| compound | case | functional | remark | result |
|---|---|---|---|---|
| Si-doped InAs (F-43m, 5.6×10²⁰ cm⁻³, 3.12% of As sites substituted) | periodic impurity array (q = 0), undoped r2SCAN+rVV10 latt. params., w/o SOC | TASK on r2SCAN geometries | not checked against measurements | Fermi level depth below the valence band maximum (undoped host, rigid-band approximation, same hole concentration) 0.188 eV; rigid-band DOS at EF of the host at the same p-type carrier concentration 4.5e+21 per eV per cm³ |
| phosphorus-doped 2H-MoSe₂ (P63/mmc) at a doping level of 5.0×10²⁰ atoms/cm³ (1.56% Se-site substitution) | bulk layered structure, periodically repeated neutral impurities, r2SCAN+rVV10 lattice of the pure host, spin-orbit coupling not included | LAK on r2SCAN+rVV10 geometries | not checked against measurements; the sampled k-points may miss some valleys | VBM position above EF in the charged, jellium-compensated undoped cell with the same hole count 0.243 eV |
| Ge (Fd-3m) with Tl on 0.781% of the Ge sites (3.4×10²⁰ cm⁻³) | periodic array of neutral dopants, at the undoped r2SCAN lattice, no spin-orbit coupling, conduction band edge taken at L | LAK on r2SCAN geometries | not checked against measurements | EV − EF 0.198 eV; Fermi level position below the conduction band minimum 0.855 eV |
| 4H polytype of SiC (P6₃mc) with boron substituted for 2.78% of its silicon atoms (1.3×10²¹ dopants per cm³) | dopants: neutral and periodic, site: hexagonal, neighbors: 4 C, lattice: undoped r2SCAN, site symmetry: 3m, SOC: off | TASK on r2SCAN geometries | not checked against measurements; another form is close in energy, and other methods may prefer it | EV − EF 0.197 eV; Fermi level position below the conduction band minimum 3.097 eV |
| 2H-WS2 (P63/mmc) with Ta on 12.5% of the W sites (2.3×10²¹ cm⁻³) | bulk layered crystal, periodic array of neutral dopants, at the undoped r2SCAN+rVV10 lattice, no spin-orbit coupling | HSE06 on r2SCAN+rVV10 geometries | not checked against measurements | VBM position above EF in the charged, jellium-compensated undoped cell with the same hole count 0.773 eV |
| 4H polytype of SiC (P6₃mc) with aluminum substituted for 2.78% of its silicon atoms (1.3×10²¹ dopants per cm³) | dopants: neutral and periodic, site: hexagonal, neighbors: 4 C, lattice: undoped r2SCAN, site symmetry: 3m, SOC: off | r²SCAN | not checked against measurements; another form is close in energy, and other methods may prefer it | EV − EF 0.168 eV; Fermi level position below the conduction band minimum 2.737 eV |
| Si3Ge (P-4m2) with Ga on 3.12% of the Ge sites (3.8×10²⁰ cm⁻³) | ordered alloy, periodic array of neutral dopants, at the undoped r2SCAN lattice, no spin-orbit coupling | r²SCAN | not checked against measurements | EV − EF 0.184 eV; Fermi level position below the conduction band minimum 0.701 eV |
| SiGe (F-43m) with B on 3.12% of the Si sites (7.3×10²⁰ cm⁻³) | ordered alloy, periodic array of neutral dopants, at the undoped r2SCAN lattice, no spin-orbit coupling | HSE06 on r2SCAN geometries | not checked against measurements | VBM position above EF in the charged, jellium-compensated undoped cell with the same hole count 0.295 eV |
| Si-doped GaAs (F-43m, 3.4×10²⁰ cm⁻³, 1.56% of As sites substituted) | periodic charge-neutral doping, pristine r2SCAN lattice constants, SOC not included | r²SCAN | not checked against measurements | VBM position above EF in the charged, jellium-compensated undoped cell with the same hole count 0.143 eV |
| Al-doped 3C-SiC (F-43m, 4.5×10²⁰ cm⁻³, 0.926% of Si sites substituted) | periodic charge-neutral doping, pristine r2SCAN lattice constants, SOC not included | LAK on r2SCAN geometries | not checked against measurements | EV − EF 0.058 eV; Fermi level position below the conduction band minimum 2.166 eV |
| V-doped 2H-WS₂ (P63/mmc, 12.5% of W sites substituted, 2.3×10²¹ cm⁻³) | bulk layered structure, periodically repeated neutral impurities, r2SCAN+rVV10 lattice of the pure host, spin-orbit coupling not included | TASK on r2SCAN+rVV10 geometries | not checked against measurements | VBM position above EF in the charged, jellium-compensated undoped cell with the same hole count 0.757 eV |
| GaN (space group P6_3mc) doped with 6.1×10²⁰ cm⁻³ of Zn replacing 1.39% of the Ga atoms | periodic charge-neutral doping, pristine r2SCAN lattice constants, SOC not included | r²SCAN | not checked against measurements | Fermi level depth below the valence band maximum (undoped host, rigid-band approximation, same hole concentration) 0.103 eV; rigid-band DOS at EF of the host at the same p-type carrier concentration 9.5e+21 per eV per cm³ |
| GaN (P63mc) with Zn on 6.25% of the Ga sites (2.7×10²¹ cm⁻³) | periodic array of neutral dopants, at the undoped r2SCAN lattice, no spin-orbit coupling | r²SCAN | not checked against measurements | VBM position above EF in the charged, jellium-compensated undoped cell with the same hole count 0.266 eV |
| Ta-doped 2H-WSe₂ (P63/mmc, 12.5% of W sites substituted, 2.0×10²¹ cm⁻³) | bulk layered structure, periodically repeated neutral impurities, r2SCAN+rVV10 lattice of the pure host, spin-orbit coupling not included | HSE06 on r2SCAN+rVV10 geometries | not checked against measurements; the sampled k-points may miss some valleys | VBM position above EF in the charged, jellium-compensated undoped cell with the same hole count 0.478 eV |
| gallium-doped silicon (Fd-3m) with a substitutional dopant concentration of 9.2×10²⁰ cm⁻³ (1.85 at.%) | periodic charge-neutral doping, pristine r2SCAN lattice constants, SOC not included | r²SCAN | not checked against measurements | EV − EF 0.289 eV; Fermi level position below the conduction band minimum 0.964 eV |
| 3C-SiC (F-43m) containing 1.5×10²¹ cm⁻³ of substitutional Ga_Si (3.12% of the Si sublattice) | periodic charge-neutral doping, pristine r2SCAN lattice constants, SOC not included | LAK on r2SCAN geometries | not checked against measurements | VBM position above EF in the charged, jellium-compensated undoped cell with the same hole count 0.162 eV |
| Mg-doped InP (F-43m, 7.3×10²⁰ cm⁻³, 3.7% of In sites substituted) | periodic impurity array (q = 0), undoped r2SCAN+rVV10 latt. params., w/o SOC | LAK on r2SCAN geometries | not checked against measurements | EV − EF 0.175 eV; Fermi level position below the conduction band minimum 1.813 eV |
| Mg-doped InP (F-43m, 6.1×10²⁰ cm⁻³, 3.12% of In sites substituted) | periodic impurity array (q = 0), undoped r2SCAN+rVV10 latt. params., w/o SOC | TASK on r2SCAN geometries | not checked against measurements | EV − EF 0.175 eV; Fermi level position below the conduction band minimum 2.038 eV |
| 2H-WSe2 (P63/mmc) with P on 1.56% of the Se sites (5.0×10²⁰ cm⁻³) | bulk layered crystal, periodic array of neutral dopants, at the undoped r2SCAN+rVV10 lattice, no spin-orbit coupling | TASK on r2SCAN+rVV10 geometries | not checked against measurements; the sampled k-points may miss some valleys | EV − EF 0.237 eV; Fermi level position below the conduction band minimum 1.561 eV |
| Be-doped InAs (F-43m, 6.6×10²⁰ cm⁻³, 3.7% of In sites substituted) | periodic impurity array (q = 0), undoped r2SCAN+rVV10 latt. params., w/o SOC | r²SCAN | not checked against measurements | EV − EF 0.191 eV; Fermi level position below the conduction band minimum 0.368 eV |
| Tl-doped SiGe (F-43m, 3.7×10²⁰ cm⁻³, 1.56% of Ge sites substituted) | non-SOC calculation, ordered alloy host at its undoped r2SCAN lattice constants, periodic neutral impurity array | r²SCAN | not checked against measurements | Fermi level depth below the valence band maximum (undoped host, rigid-band approximation, same hole concentration) 0.190 eV; rigid-band DOS at EF of the host at the same p-type carrier concentration 3e+21 per eV per cm³ |
| aluminum-doped germanium (Fd-3m) with a substitutional dopant concentration of 2.0×10²⁰ cm⁻³ (0.463 at.%) | neutral dopants on a regular lattice, r2SCAN cell of the dopant-free crystal, SOC off, L valley used for the CBM | r²SCAN | not checked against measurements | Fermi level depth below the valence band maximum (undoped host, rigid-band approximation, same hole concentration) 0.153 eV; rigid-band DOS at EF of the host at the same p-type carrier concentration 2.1e+21 per eV per cm³ |
| Ge-doped GaAs (F-43m, 6.9×10²⁰ cm⁻³, 3.12% of As sites substituted) | periodic charge-neutral doping, pristine r2SCAN lattice constants, SOC not included | r²SCAN | not checked against measurements | Fermi level depth below the valence band maximum (undoped host, rigid-band approximation, same hole concentration) 0.225 eV; rigid-band DOS at EF of the host at the same p-type carrier concentration 4.7e+21 per eV per cm³ |
| B-doped SiGe (F-43m, 3.7×10²⁰ cm⁻³, 1.56% of Si sites substituted) | non-SOC calculation, ordered alloy host at its undoped r2SCAN lattice constants, periodic neutral impurity array | LAK on r2SCAN geometries | not checked against measurements | EV − EF 0.186 eV; Fermi level position below the conduction band minimum 1.286 eV |
| Cd-doped GaAs (F-43m, 6.9×10²⁰ cm⁻³, 3.12% of Ga sites substituted) | periodic charge-neutral doping, pristine r2SCAN lattice constants, SOC not included | TASK on r2SCAN geometries | not checked against measurements | EV − EF 0.218 eV; Fermi level position below the conduction band minimum 1.697 eV |
| Mg-doped InP (F-43m, 3.1×10²⁰ cm⁻³, 1.56% of In sites substituted) | periodic impurity array (q = 0), undoped r2SCAN+rVV10 latt. params., w/o SOC | TASK on r2SCAN geometries | not checked against measurements | Fermi level depth below the valence band maximum (undoped host, rigid-band approximation, same hole concentration) 0.116 eV; rigid-band DOS at EF of the host at the same p-type carrier concentration 4e+21 per eV per cm³ |
| 4H-SiC (P63mc) with B on 1.56% of the Si sites (7.6×10²⁰ cm⁻³) | periodic array of neutral dopants, site beside 4 C (hexagonal), at the undoped r2SCAN lattice, site symmetry 3m, no spin-orbit coupling | HSE06 on r2SCAN geometries | not checked against measurements; another form is close in energy, and other methods may prefer it | EV − EF 0.141 eV; Fermi level position below the conduction band minimum 3.198 eV |
| As-doped 2H-WS₂ (P63/mmc, 6.25% of S sites substituted, 2.3×10²¹ cm⁻³) | bulk layered structure, periodically repeated neutral impurities, r2SCAN+rVV10 lattice of the pure host, spin-orbit coupling not included | LAK on r2SCAN+rVV10 geometries | not checked against measurements | VBM position above EF in the charged, jellium-compensated undoped cell with the same hole count 0.765 eV |
| Be-doped InAs (F-43m, 2.8×10²⁰ cm⁻³, 1.56% of In sites substituted) | periodic impurity array (q = 0), undoped r2SCAN+rVV10 latt. params., w/o SOC | LAK on r2SCAN geometries | not checked against measurements | EV − EF 0.108 eV; Fermi level position below the conduction band minimum 0.704 eV |
| SiGe (F-43m) with Al on 3.12% of the Ge sites (7.3×10²⁰ cm⁻³) | ordered alloy, periodic array of neutral dopants, at the undoped r2SCAN lattice, no spin-orbit coupling | LAK on r2SCAN geometries | not checked against measurements | Fermi level depth below the valence band maximum (undoped host, rigid-band approximation, same hole concentration) 0.289 eV; rigid-band DOS at EF of the host at the same p-type carrier concentration 4.1e+21 per eV per cm³ |
| InAs (F-43m) with C on 1.56% of the As sites (2.8×10²⁰ cm⁻³) | periodic array of neutral dopants, at the undoped r2SCAN+rVV10 lattice, no spin-orbit coupling | LAK on r2SCAN geometries | not checked against measurements | EV − EF 0.107 eV; Fermi level position below the conduction band minimum 0.647 eV |
| tantalum-doped 2H-MoTe₂ (P63/mmc) at a doping level of 4.1×10²⁰ atoms/cm³ (3.12% Mo-site substitution) | bulk layered structure, periodically repeated neutral impurities, r2SCAN+rVV10 lattice of the pure host, spin-orbit coupling not included | LAK on r2SCAN+rVV10 geometries | not checked against measurements; the sampled k-points may miss some valleys | VBM position above EF in the charged, jellium-compensated undoped cell with the same hole count 0.106 eV |